Sb2Se in P-3m1, neutral Se interstitial, 36-atom cell, Se-rich | r2SCAN+D3(BJ) | defect formation energy: 1.47 eV
monoclinic La₆CuSe₅ in C2/m, neutral vacancy on the Se sublattice (V_Se) (site 3 of 3), 36-site supercell, all Δμ = 0 relative to the elemental phases | r2SCAN | defect formation energy: 5.14 eV
monoclinic Hf₆MoAl in C2/m, neutral Hf antisite on the Al site (Hf_Al), 32-site supercell, all Δμ = 0 relative to the elemental phases | PET-OMat-S (machine-learned potential) | defect formation energy: 1.88 eV
monoclinic Sr₂Au₃Ag in Cm, neutral vacancy on the Ag sublattice (V_Ag), 24-site supercell, all Δμ = 0 relative to the elemental phases | r2SCAN+SOC (remark: doubtful: it includes the strain energy of another functional's geometry) | defect formation energy: 0.59 eV
Cd7SnS2Se6 in Cm, neutral Se vacancy (site 6 of 6), 32-atom cell, from the pure elements | PBEsol (remark: doubtful: it relaxed to a cell whose proportions differ from the given one's by over 8%) | defect formation energy: 2.15 eV
tetragonal LaPt₂ZnSi in P4/nmm, neutral vacancy on the La sublattice (V_La), 30-site supercell, all Δμ = 0 relative to the elemental phases | HSE06 (remark: doubtful: it includes the strain energy of another functional's geometry) | defect formation energy: 4.19 eV
monoclinic In₄Ga₂P₃Sb₃ in C2, neutral vacancy on the Ga sublattice (V_Ga), 24-site supercell, all Δμ = 0 relative to the elemental phases | LDA (remark: doubtful: it includes the strain energy of another functional's geometry) | defect formation energy: 2.61 eV
cubic MgRh₂Si in Fm3̄m, neutral vacancy on the Rh sublattice (V_Rh), 32-site supercell, all Δμ = 0 relative to the elemental phases | AM05 (remark: doubtful: it includes the strain energy of another functional's geometry) | defect formation energy: 1.51 eV
monoclinic Ba₆PtS₅ in C2/m, neutral vacancy on the Ba sublattice (V_Ba) (site 2 of 2), 36-site supercell, all Δμ = 0 relative to the elemental phases | PBEsol | defect formation energy: 7.28 eV
monoclinic Pb₃SnS₄ in P2₁/m, neutral vacancy on the Pb sublattice (V_Pb) (site 3 of 3), 32-site supercell, all Δμ = 0 relative to the elemental phases | mBEEF (remark: doubtful: it includes the strain energy of another functional's geometry) | defect formation energy: 1.02 eV
monoclinic Pb₇S₃Se₄ in C2/m, neutral vacancy on the S sublattice (V_S) (site 2 of 2), 28-site supercell, all Δμ = 0 relative to the elemental phases | PBEsol (remark: doubtful: it relaxed to a cell whose proportions differ from the given one's by over 8%) | defect formation energy: 2.15 eV
SrCa2TeO6 in R-3, neutral Sr vacancy, 40-atom cell, from the pure elements | r2SCAN+D3(BJ) | defect formation energy: 8.96 eV
tetragonal La₂Au₂Al in P4/mbm, neutral vacancy on the Al sublattice (V_Al), 30-site supercell, all Δμ = 0 relative to the elemental phases | HSE06 (remark: doubtful: it includes the strain energy of another functional's geometry) | defect formation energy: 1.27 eV
orthorhombic SrSn₂Te₃ in Pmc2₁, neutral Ar at an interstitial site (Arᵢ), 24-site supercell, all Δμ = 0 relative to the elemental phases | HSE06 (remark: doubtful: it includes the strain energy of another functional's geometry) | defect formation energy: 2.16 eV
tetragonal Ba₂RuN₂ in I4/mmm, neutral vacancy on the N sublattice (V_N), 25-site supercell, all Δμ = 0 relative to the elemental phases | SCAN+rVV10 (remark: doubtful: it includes the strain energy of another functional's geometry) | defect formation energy: 2.89 eV
rhombohedral Mg₃Ag₂Al₇ in R3̄m, neutral Al antisite on the Ag site (Al_Ag), 48-site supercell, all Δμ = 0 relative to the elemental phases | TPSS (remark: doubtful: it includes the strain energy of another functional's geometry) | defect formation energy: 0.73 eV
cubic Ba₂TiNbO₆ in Fm3̄m, neutral H at an interstitial site (Hᵢ), 30-site supercell, all Δμ = 0 relative to the elemental phases | HSE06 (remark: doubtful: it includes the strain energy of another functional's geometry) | defect formation energy: 1.99 eV
hexagonal Ca₂NI in P6₃/mmc, neutral vacancy on the Ca sublattice (V_Ca), 32-site supercell, all Δμ = 0 relative to the elemental phases | PBEsol | defect formation energy: 5.22 eV
orthorhombic InAl₅P₆ in C222, neutral In self-interstitial (Inᵢ), 24-site supercell, all Δμ = 0 relative to the elemental phases | r2SCAN | defect formation energy: 4.63 eV
rhombohedral NaLi₄NBr₂ in R3̄m, neutral vacancy on the Li sublattice (V_Li) (6-fold site), 32-site supercell, all Δμ = 0 relative to the elemental phases | r2SCAN | defect formation energy: 1.37 eV
hexagonal Ti₃C₂As in P6₃/mmc, neutral vacancy on the C sublattice (V_C), 48-site supercell, all Δμ = 0 relative to the elemental phases | HSE06 (remark: doubtful: it includes the strain energy of another functional's geometry) | defect formation energy: 2.29 eV
orthorhombic ordered Ta₀.₅Nb₀.₅W₃ in Cmmm, neutral W antisite on the Ta site (W_Ta), 32-site supercell, all Δμ = 0 relative to the elemental phases | r2SCAN | defect formation energy: 0.23 eV
triclinic Sn₅SiGe₆ in P1, neutral Ge antisite on the Sn site (Ge_Sn) (next to 1 Ge, 2 Si and 1 Sn), 24-site supercell, all Δμ = 0 relative to the elemental phases | r2SCAN (remark: doubtful: it includes the strain energy of another functional's geometry) | defect formation energy: -0.02 eV
hexagonal TaRuCo in P6₃/mmc, neutral vacancy on the Co sublattice (V_Co), 36-site supercell, all Δμ = 0 relative to the elemental phases | PBEsol | defect formation energy: 0.98 eV
trigonal ordered InP₀.₅As₀.₅ in P3m1, neutral vacancy on the As sublattice (V_As) (site 3 of 4), 48-site supercell, all Δμ = 0 relative to the elemental phases | PET-OMat-S (machine-learned potential) | defect formation energy: 2.04 eV
Sr2Pd3AsP2 in Immm, neutral Pd vacancy (site 2 of 4), 32-atom cell, from the pure elements | SG4 (remark: doubtful: it includes the strain energy of another functional's geometry) | defect formation energy: 1.41 eV
tetragonal ScNbGe in I4/mmm, neutral vacancy on the Ge sublattice (V_Ge), 30-site supercell, all Δμ = 0 relative to the elemental phases | PBEsol | defect formation energy: 3.44 eV
rhombohedral InGa₃Al₃As₇ in R3m, neutral As antisite on the Al site (As_Al) (site 3 of 3), 42-site supercell, all Δμ = 0 relative to the elemental phases | r2SCAN | defect formation energy: 2.67 eV
Y2PtAl in P4/mmm, neutral Y-on-Al antisite, 32-atom cell, from the pure elements | r2SCAN | defect formation energy: 1.65 eV
trigonal Ti₂CN in P3m1, neutral vacancy on the Ti sublattice (V_Ti) (site 5 of 6), 48-site supercell, all Δμ = 0 relative to the elemental phases | HSE06 (remark: doubtful: it includes the strain energy of another functional's geometry) | defect formation energy: 5.48 eV
monoclinic Zn₃GaAlN₄ in Cc, neutral Zn antisite on the Ga site (Zn_Ga), 36-site supercell, all Δμ = 0 relative to the elemental phases | r2SCAN+rVV10 | defect formation energy: 2.04 eV
rhombohedral K₃ScCl₆ in R3̄, neutral Sc antisite on the K site (Sc_K) (site 1 of 2), 30-site supercell, all Δμ = 0 relative to the elemental phases | r2SCAN | defect formation energy: 2.08 eV